Calculated properties

compound & space group & case & theory & remark & charge-state transition level (+5/+1) referenced to the VBM [eV] & charge-state transition level (+5/+1) under the CBM [eV] & charge-state transition level (+1/-3) referenced to the VBM [eV] & charge-state transition level (+1/-3) under the CBM [eV] & charge-state transition level (-3/-4) referenced to the VBM [eV] & charge-state transition level (-3/-4) under the CBM [eV] \\
\hline
B-niobium pentoxide & C2/c & Ag dopant on a Nb site & DD-RSH-CAM & less sure for a partly filled d or f shell & 1.86 & 2.96 & 2.32 & 2.50 & 2.94 & 1.87 \\